First-principles data

r²SCAN gives H(i) migration in hexagonal NbB2 (P6/mmm, #191) (highest TS for 2D diffusion in the (001) plane, H coordination: 2 B) (remark: the real crystal is probably full of vacancies, unlike this ideal one) a shortest H-B distance of 1.33 Å, a distance of H from the nearest ideal B site of 1.22 Å and a length of H's hop of 1.00 Å.